KZnInSe3 (P21/m) by r2SCAN+rVV10 => nearest-neighbour Zn–Se distance 2.44 Å, nearest-neighbour In–Se distance 2.69 Å, nearest-neighbour K–Se distance 3.30 Å